{"compound": "Ba3CdNb2O9", "space_group": "P-3m1", "method": "r2SCAN", "avg. Bader charge (Ba) [e]": 1.61, "avg. Bader charge (Cd) [e]": 1.34, "avg. Bader charge (Nb) [e]": 2.82, "avg. Bader charge (O) [e]": -1.31}
{"compound": "C13H18BrNO2", "space_group": "P2_1", "method": "r²SCAN+rVV10", "avg. Bader charge (C) [e]": 0.15, "avg. Bader charge (H) [e]": 0.13, "avg. Bader charge (O) [e]": -1.23, "avg. Bader charge (N) [e]": -1.11, "avg. Bader charge (Br) [e]": -0.72}